Computed values

* (101)-oriented HfTa₄Nb₅ surface [P4/mmm, #123], 12.9 Å thick: HSE (remark: doubtful: it includes the strain energy of another functional's geometry) surface energy γ 2.3 J/m2
* (001)-oriented GdBiO₄ surface [P2₁/c, #14], 11.6 Å thick: SevenNet-l3i5 (machine-learned potential) surface energy γ 1.0 J/m2
* (010)-oriented CaMg₅Pt₆ surface [Cmmm, #65], 19.1 Å thick: r²SCAN surface energy γ 1.5 J/m2
* (112̄0)-oriented InBiO₂ surface [R3̄m, #166], 8.4 Å thick: r²SCAN surface energy γ 0.9 J/m2
* Si5C3 [P3m1], (11-20) surface, 4.8 Å film: HSE03 (remark: doubtful: it includes the strain energy of another functional's geometry) surface energy γ 1.6 J/m2
* (100)-oriented YRh₂Sn surface [I4/mmm, #139], 4.5 Å thick: r2SCAN+SOC (remark: doubtful: it includes the strain energy of another functional's geometry) surface energy γ 1.1 J/m2
* (110)-oriented Ir₅ZnAl₄ surface [P4/mmm, #123], 8.4 Å thick: rev-vdW-DF2 (remark: doubtful: it includes the strain energy of another functional's geometry) surface energy γ 2.3 J/m2
* (010)-oriented Cd₄HgS₄Se surface [Cm, #8], 4.2 Å thick: r2SCAN+rVV10 surface energy γ 0.4 J/m2
* (001)-oriented TaNi surface [P4/nmm, #129], 11.5 Å thick: HSE (remark: doubtful: it includes the strain energy of another functional's geometry) surface energy γ 3.6 J/m2
* (110)-oriented Ag₂SnTe₃ surface [Cmc2₁, #36], 6.7 Å thick: GGA-PBEsol surface energy γ 0.3 J/m2
* (010)-oriented Ta₂Mo₂C₃ surface [C2/m, #12], 4.6 Å thick: r²SCAN surface energy γ 3.2 J/m2
* (101̄0)-oriented Zr₂TiAl₃ surface [P6₃/mmc, #194], 4.7 Å thick: BEEF-vdW (remark: doubtful: it includes the strain energy of another functional's geometry) surface energy γ 1.7 J/m2
* (001)-oriented PdAg₂ surface [I4/mmm, #139], 5.9 Å thick: PET-OMAD-S (machine-learned potential) surface energy γ 1.1 J/m2
* (100)-oriented YPd₂Au₈ surface [C2/m, #12], 7.2 Å thick: r2SCAN+rVV10+SOC (remark: doubtful: it includes the strain energy of another functional's geometry) surface energy γ 1.6 J/m2
* (112̄0)-oriented TlMnSbI₆ surface [P312, #149], 15.0 Å thick: r²SCAN surface energy γ 0.1 J/m2
* (001)-oriented Fe₅Al₆ surface [Immm, #71], 11.8 Å thick: PET-OMat-S (machine-learned potential) surface energy γ 1.8 J/m2
* TiTa2NbC4 [I-4m2], (100) surface, 11.0 Å film: rev-vdW-DF2 (remark: doubtful: it includes the strain energy of another functional's geometry) surface energy γ 2.1 J/m2
* (110)-oriented Ca₄Mg surface [P4̄2₁c, #114], 9.9 Å thick: PET-OMat-S (machine-learned potential) surface energy γ 0.4 J/m2
* (0001)-oriented Fe₄Co₃ surface [R3̄m, #166], 5.7 Å thick: PET-OMat-S (machine-learned potential) surface energy γ 2.5 J/m2
* (010)-oriented ZrCoGe surface [Pnma, #62], 9.7 Å thick: optPBE-vdW (remark: doubtful: it includes the strain energy of another functional's geometry) surface energy γ 2.1 J/m2
* (010)-oriented Al₃PAs₂ surface [Imm2, #44], 11.9 Å thick: TPSS surface energy γ 0.7 J/m2
* (110)-oriented Fe₂Ir₅Ni₂ surface [C2/m, #12], 10.6 Å thick: LDA (remark: not the ground state; doubtful: it includes the strain energy of another functional's geometry) surface energy γ 3.3 J/m2
* Zr2RuGe2 [P4/mbm], (100) surface, 9.7 Å film: r²SCAN surface energy γ 2.0 J/m2
* (001)-oriented Ca₂MgS₃ surface [Immm, #71], 11.6 Å thick: GGA-PBEsol surface energy γ 1.0 J/m2